Task: estimate the the Wannier-Mott model (on r2SCAN's masses and permittivity) result for NaCaAlH6 [F-43m].
Answer: binding energy of the exciton by the Wannier-Mott model 0.262 eV and radius of the exciton by the Wannier-Mott model 7.2 Å

Task: estimate the HSE result for Rb₃AgSn₄ [Pmmn].
Answer: calculated band gap 0.91 eV

Q: What does r2SCAN+rVV10 give for Ba7PbCl16 [Pmmm]?
A: The formation energy is -2.81 eV per atom.

Q: What does GGA-PBEsol give for Li₂Zn₃Mo₄N₈ [R3̄m]?
A: The density is 7.35 g/cm³.

Q: What does r2SCAN+rVV10 give for Ba3IrN3 [P63/m]?
A: The magnetic moment is 0.00 μB per atom.

Q: What does r2SCAN+rVV10, averaged at 300 K give for caesium tin iodide [P4/mbm]?
A: The mean hole mass is 0.08 mₑ.

Experimentally, CdSnP2 (I-42d) has an electronic permittivity of 10 (chalcopyrite, 300 K, unpolarized, infrared).
Task: estimate the r2SCAN with independent particles and HSE06's gap result for chalcopyrite cadmium tin diphosphide (gap: HSE06, wavelength: 589, thickness: 500).
Answer: electronic permittivity by independent particles 10.00

Task: estimate the PBEsol against the same mixture result for BaAgH [Cmcm] (compare: mixture).
Answer: energy in PBEsol above the mixture of its competing phases 82 meV per atom